We ran DD-PBE0 on H interstitial in amorphous In-W-Zn-O (In:W:Zn = 3:1:2) (remark: a learned potential made the glass; not checked against measurements; single trapped electrons weren't searched, and may be lower in hybrids) and found that its (+1/-1) transition level standard deviation over samples (most stable site per charge, only hydride configurations in the -1 state) is 0.15 eV and its σ[ε(+1/-1)] over samples, each charge at its lowest-energy site is 0.27 eV. We ran HSE on interstitial hydrogen in amorphous indium silicon oxide (In:Si = 14:1) (remark: a learned potential made the glass; not checked against measurements; the RPA puts such levels lower in energy; some of its traps are shallow in r2SCAN, and may ionise in a larger cell) and found that its σ[ε(+1/-1)] over samples, each charge at its lowest-energy site is 0.14 eV. We ran r²SCAN on H interstitial in amorphous In-Al-Zn-O (In:Al:Zn = 3:1:2) (remark: a learned potential made the glass; not checked against measurements; the RPA puts such levels lower in energy; some of its traps are shallow in r2SCAN, and may ionise in a larger cell) and found that its σ[ε(+1/-1)] over samples, each charge at its lowest-energy site is 0.11 eV.